First-principles data

DFT-r2SCAN gives CuAgBaSeS (space group C2/m) (remark: doubtful) a mean electron effective mass of 0.51 electron masses.

DFT-PBEsol predicts that Pb₃STeSe (space group C2/m) (remark: doubtful) has a mean electron effective mass of 0.11 electron masses.

sX-LDA gives BiSrBaAt (space group R3m) a mean electron effective mass of 0.15 electron masses.

DFT-PBEsol predicts that TiGe₂O₆ (space group C222) has a mean electron effective mass of 1.92 electron masses.

rev-vdW-DF2 gives ordered Sb₂S₀.₅Se₀.₅Te₂ (space group Cm) (remark: doubtful: the gap is so narrow that the bands may be inverted) a mean electron effective mass of 0.44 electron masses.

rVV10 gives ordered SnS₁.₆Se₀.₄ (space group C2/m) (remark: doubtful) a mean electron effective mass of 0.37 electron masses.

DFT-r2SCAN predicts that AgAlSiTe2Se2 (space group C2) (remark: doubtful) has a mean electron effective mass of 0.31 electron masses.

MVS gives Nb₂Ca₃O₈ (space group C2/m) a mean electron effective mass of 0.73 electron masses.

HSEsol predicts that HgHI (space group P1) has a mean electron effective mass of 0.37 electron masses.

DFT-r2SCAN gives ordered Rb₀.₈K₀.₂H (space group R3̄m) (remark: doubtful) a mean electron effective mass of 0.50 electron masses.

DFT-r2SCAN predicts that KAuSeS (space group I4/m) has a mean electron effective mass of 0.67 electron masses.

LMBJ gives InSO₃H (space group P1̄) a mean electron effective mass of 0.91 electron masses.

DFT-r2SCAN predicts that ordered AlP₀.₄As₀.₂Sb₀.₄ (space group Imm2) has a mean electron effective mass of 0.34 electron masses.

vdW-DF-C09 predicts that ordered CaTlSBr₀.₇₅Cl₀.₂₅ (space group R3m) has a mean electron effective mass of 1.28 electron masses.

DFT-PBEsol gives SrCaSe2S2 (space group Pnc2) a mean electron effective mass of 0.44 electron masses.

optB88-vdW gives a 2D form of RhInF₆ (space group C2/m) (1L) a mean electron effective mass of 1.55 electron masses.

HSEsol gives SnAgCsCl₆ (space group P312) a mean electron effective mass of 1.04 electron masses.

optB88-vdW gives a sheet of Al3B5N5P3 (space group Cm) (2 layers) a mean electron effective mass of 0.67 electron masses.

r2SCAN+D3(BJ) gives Si2Sb2TeS5 (space group P1) a mean electron effective mass of 0.61 electron masses.

DFT-HSE06 gives Al₂S₃ (aluminum sulfide) (space group Cm) a mean electron effective mass of 0.41 electron masses.

DFT-r2SCAN gives pucherite (bismuth vanadate) a mean electron effective mass of 2.06 electron masses.

rev-vdW-DF2 predicts that Sn₃S₄Se₂ (space group C2/m) (remark: doubtful) has a mean electron effective mass of 0.36 electron masses.

DFT-PBEsol predicts that Ce₂SO₃ (space group Pn3̄m) (remark: doubtful) has a mean electron effective mass of 2.37 electron masses.

r2SCAN+rVV10 predicts that ZrRa₂O₄ (space group I4/mmm) (remark: doubtful) has a mean electron effective mass of 0.57 electron masses.

DFT-PBEsol gives ordered RbNaCuSb₀.₅P₀.₅ (space group Pm) (remark: doubtful: the gap is so narrow that the bands may be inverted) a mean electron effective mass of 0.23 electron masses.

DFT-PBEsol gives ordered RbLiSe₀.₂₅S₀.₂₅Te₀.₅ (space group I4mm) a mean electron effective mass of 0.26 electron masses.

DFT-PBEsol gives ordered AlP₀.₂Sb₀.₈ (space group R3m) (remark: doubtful: the gap is so narrow that the bands may be inverted) a mean electron effective mass of 0.14 electron masses.

DFT (LDA) gives a 2D form of ordered GaTe₀.₅Se₀.₅ (space group Pnma) (2-layer) (remark: doubtful: the result may have an error that comes from the set-up or the analysis) a mean electron effective mass of 0.19 electron masses.

GAM predicts that Ca4Po3Te (space group Pm-3m) has a mean electron effective mass of 0.38 electron masses.

rVV10 gives CdAt₂ (space group R3̄m) a mean electron effective mass of 0.10 electron masses.

DFT-PBEsol predicts that TaCs₃S₂Se₂ (space group Fmm2) has a mean electron effective mass of 0.94 electron masses.

DFT-r2SCAN predicts that ordered Fr₄HgAs₁.₅P₀.₅ (space group Pm) has a mean electron effective mass of 0.24 electron masses.